DFT results

compound  symmetry  case  method  calculated E<sub>g</sub> [eV]
InAl2NAs2  Imm2  -2.25% biaxial strain in the (100) plane  DFT-HSE06  1.05
Hf<sub>2</sub>BiNaO<sub>6</sub>  #44  under uniaxial strain of -1% in the [001] direction  evGW0@PBEsol  4.26
SrRuCdH6  R3m  -  PBE0  4.36
tau-manganese aluminum  -  -2.4% biaxial strain parallel to (110), zero out-of-plane strain  PBEsol+DMFT  0.00
Sn<sub>2</sub>HgNiY  #119  -  HISS  0.00
Cd<sub>2</sub>YAsO<sub>6</sub>  #146  -  TASK  3.44
ordered In<sub>0.25</sub>Al<sub>0.75</sub>P<sub>0.5</sub>Sb<sub>0.5</sub>  #8  +2.25% shear deformation between [010] and [001]  vdW-DF3-opt2  0.66
CaRbCO<sub>3</sub>F  #187  in the RbSrCO<sub>3</sub>F lattice  DFT-HSE06  5.76